Calculated properties

With HSE06, we obtain for the (Hf(La)–O(i)) defect complex in hexagonal lanthana (P-3m1) (charge 0, spin 1/2, about Cs symmetry, nucleus: La with 7 O at 2.28 to 2.78 Å, 5.49 Å from the atom with the most spin) (remark: this charge is never the stable one; the isotropic part lacks core polarization) a ¹³⁹La A-tensor principal component (smallest in magnitude) of 3.35 MHz, an intermediate-magnitude principal value of the HFC tensor A(¹³⁹La) of 3.36 MHz and a lanthanum-139 principal hyperfine constant Azz (largest in magnitude) of 5.11 MHz.